* bixbyite In2O3, point defect N(O), charge state q = 0, spin S = 1/2, defect density 1×10²⁰ cm⁻³: r2SCAN + T-matrix and Boltzmann transport (remark: this method missed its lab check; leaves out scattering by the defect's spin or reorientation) mode-averaged phonon-defect scattering rate at 0.5 THz with only the interatomic force constants (IFCs) perturbed 0.016 ns⁻¹, mode-averaged phonon-defect scattering rate at 1 THz with only the interatomic force constants (IFCs) perturbed 0.26 ns⁻¹, mode-averaged phonon-defect scattering rate at 1.5 THz with only the interatomic force constants (IFCs) perturbed 1.5 ns⁻¹, mode-averaged phonon-defect scattering rate at 2 THz with only the interatomic force constants (IFCs) perturbed 5.3 ns⁻¹, mode-averaged phonon-defect scattering rate at 3 THz with only the interatomic force constants (IFCs) perturbed 18 ns⁻¹, mode-averaged phonon-defect scattering rate at 4 THz with only the interatomic force constants (IFCs) perturbed 18 ns⁻¹
* the reaction CH2C* → CHC* + H* on Si/Ti-terminated C54-TiSi2(131) (axes a < b < c): harmonic transition-state theory on rev-vdW-DF2 (remark: this method missed its lab check on barriers) log10 of the forward rate coefficient in s⁻¹ at 200 °C 3.5, log10 of the forward rate coefficient in s⁻¹ at 300 °C 5.3, log10 of the forward rate coefficient in s⁻¹ at 400 °C 6.5, 300 °C reverse rate constant per site at unit coverages, log10(k/s⁻¹) 7.9
* gaseous Ga(NMe2), name: (dimethylamido)gallium: r2SCAN-D4//ωB97X-D3(BJ) (remark: this method's mean absolute error is over its lab check's limit) IP_vert 7.82 eV
* reaction Ru(chd)(CO)3* → Ru(CO)3* + chd* on Ru(0001) precovered with 5.0 O per nm², 1.59 nm² cell, chd: 1,3-cyclohexadiene: harmonic transition-state theory on r2SCAN+rVV10//rev-vdW-DF2 (remark: the same calculation in rev-vdW-DF2 missed its lab check on clean surfaces' barriers; the path may rise further; only an estimate, as no saddle converged; may be too fast, as any rise to the separated fragments isn't counted) log10 of the forward rate coefficient in s⁻¹ at 200 °C -18.8, log10 of the forward rate coefficient in s⁻¹ at 300 °C -12.9, log10 of the forward rate coefficient in s⁻¹ at 400 °C -8.7
* non-crystalline In-Zn oxide of metal composition In:Zn = 1:1, O atom (bonded to 1 In and 3 Zn; 3.68 Å from the defect) at interstitial H (charge +1; as a hydroxyl; nearest metals In at 2.3 Å, Zn at 2.5 Å, In at 2.6 Å, In at 2.6 Å and In at 2.9 Å): HSE06 on r2SCAN geometries (remark: such values missed their lab check; a learned potential made the glass) ¹⁷O C_Q 1.61 MHz
* two-atom system of uncharged Re and Au in free space, state: lowest found, ratio: interaction energy / unscreened nuclear repulsion energy: scalar-relativistic r2SCAN (remark: not checked against measurements; lacks spin-orbit coupling, which matters here) Coulomb screening function at an internuclear distance of 1.8 Å 0.000141, Coulomb screening function at an internuclear distance of 2 Å 1.79e-05, Coulomb screening function at an internuclear distance of 2.2 Å -4.32e-05, Coulomb screening function at an internuclear distance of 2.4 Å -6.88e-05
* one Ar atom on free-standing pristine hexagonal bilayer SiO2, at the transition state for passing through: r2SCAN+rVV10 (remark: within the noise) ν‡ along the reaction coordinate (sheet held fixed) 90 1/cm
* alpha-Al2O3, nearest-neighbor Zn(Al)–C(Al) pair, charge 0, atom: C with 3 O at 1.28 to 1.32 Å, part of the defect: PBEsol ΔSCF on r2SCAN geometries (remark: such values missed their lab check; less sure, as charge may have moved towards the hole) ΔE_B(C 1s) relative to C_Al (q = +1) -0.49 eV
* an isolated pair of neutral Ne and Te atoms, lowest electronic state found, spin-unrestricted: scalar-relativistic r2SCAN S² expectation value at an internuclear distance of 3 Å 2.01, S² expectation value at an internuclear distance of 3.25 Å 2.01
* Si(100)-(2×1) with one Cl on each dimer atom and adsorbed CO2, non-dissociative adsorption, θ = 0.85 nm⁻²: r2SCAN+rVV10 sum of the net atomic Bader charges over the adsorbate -0.01 e, ΔE_vac on adsorption 0.02 eV
* H2O impurity (one molecule, intact or as two OH) in amorphous 1:1:4 In-Ga-Zn oxide, at a site beside a void where it rests at charge 0 as two hydroxyls, with O bonded to In at 2.12 Å, In at 2.23 Å, and O bonded to Zn at 1.97 Å, In at 2.20 Å, Zn at 2.43 Å, Fermi level at the conduction band minimum, against water vapour: DD-PBE0 (remark: a learned potential made the glass; not checked against measurements, and a related check on crystals missed; without dispersion; one site in one model; includes a lasting rearrangement of the glass) defect formation energy E^f[X^q] for q = 0 -1.25 eV
* amorphous In-Ga-Zn oxide (In:Ga:Zn = 5:1:6), Zn atom (with a share of the trapped electrons; neighbours O at 1.99, 2.00 and 2.01 Å; nearest metal Ga at 2.54 Å; 1.72 Å from the defect) at an O vacancy (charge 0; the missing O was bonded to 1 In, 1 Ga and 1 Zn; nearest metals Ga at 1.5 Å, Zn at 1.7 Å, In at 2.4 Å, Zn at 3.2 Å and In at 3.7 Å): r²SCAN (remark: such values missed their lab check; a learned potential made the glass) C_Q (e²qQ/h) of ⁶⁷Zn 8.5 MHz, electric-field-gradient (EFG) asymmetry η 0.51